Calculated properties

Task: estimate the r2SCAN result for AgTe3 (Im-3m).
Answer: Fermi velocity (RMS average) 8.88 10⁵ m/s, ω_p (E ∥ a) 6.53 eV, b-axis plasma frequency 6.53 eV and intraband plasma frequency for c-axis polarisation 6.53 eV

Q: What does r2SCAN give for molybdenum mononitride (P6_3/mmc)?
A: The Fermi velocity (RMS average) is 7.29 10⁵ m/s, the ω_p (E ∥ a) is 8.06 eV, the b-axis plasma frequency is 8.06 eV and the intraband plasma frequency for c-axis polarisation is 3.40 eV.

Task: estimate the r2SCAN result for Zr3AlC (Pm-3m).
Answer: Fermi velocity (RMS average) 4.65 10⁵ m/s, ω_p (E ∥ a) 3.51 eV, b-axis plasma frequency 3.51 eV and intraband plasma frequency for c-axis polarisation 3.51 eV

Task: estimate the r2SCAN result for HfNi2 (I4/mmm).
Answer: Fermi velocity (RMS average) 3.87 10⁵ m/s, ω_p (E ∥ a) 5.25 eV, b-axis plasma frequency 5.25 eV and intraband plasma frequency for c-axis polarisation 3.23 eV

Q: What does r2SCAN give for η2-CuAl (C2/m)?
A: The Fermi velocity (RMS average) is 11.04 10⁵ m/s, the ω_p (E ∥ a) is 6.51 eV, the b-axis plasma frequency is 7.15 eV and the intraband plasma frequency for c-axis polarisation is 7.06 eV.

Q: What does r2SCAN give for Ti4V3 (P2_1/m)?
A: The Fermi velocity (RMS average) is 1.95 10⁵ m/s, the ω_p (E ∥ a) is 2.47 eV, the b-axis plasma frequency is 2.10 eV and the intraband plasma frequency for c-axis polarisation is 2.23 eV.

Task: estimate the r2SCAN result for Bi2Te3-type indium(III) telluride.
Answer: Fermi velocity (RMS average) 6.69 10⁵ m/s, ω_p (E ∥ a) 2.49 eV, b-axis plasma frequency 2.49 eV, intraband plasma frequency for c-axis polarisation 3.37 eV and mean in-plane plasma energy ħω_p from r²SCAN 2.49 eV

Q: What does r2SCAN give for Ti2Ga3 (P4/m)?
A: The Fermi velocity (RMS average) is 3.87 10⁵ m/s, the ω_p (E ∥ a) is 3.88 eV, the b-axis plasma frequency is 3.88 eV and the intraband plasma frequency for c-axis polarisation is 2.93 eV.

Q: What does r2SCAN give for Sc4Ni3Ga (R-3m)?
A: The Fermi velocity (RMS average) is 4.79 10⁵ m/s, the ω_p (E ∥ a) is 4.51 eV, the b-axis plasma frequency is 4.51 eV and the intraband plasma frequency for c-axis polarisation is 4.01 eV.

Task: estimate the r2SCAN result for α-tungsten monoboride.
Answer: Fermi velocity (RMS average) 7.06 10⁵ m/s, ω_p (E ∥ a) 6.31 eV, b-axis plasma frequency 6.31 eV and intraband plasma frequency for c-axis polarisation 4.98 eV

Task: estimate the r2SCAN result for HfTa3C2 (P-3m1).
Answer: Fermi velocity (RMS average) 3.67 10⁵ m/s, ω_p (E ∥ a) 2.82 eV, b-axis plasma frequency 2.82 eV and intraband plasma frequency for c-axis polarisation 3.37 eV

Task: estimate the r2SCAN result for Y5SbTe4 (I4/mmm).
Answer: Fermi velocity (RMS average) 5.96 10⁵ m/s, ω_p (E ∥ a) 4.37 eV, b-axis plasma frequency 4.37 eV and intraband plasma frequency for c-axis polarisation 1.82 eV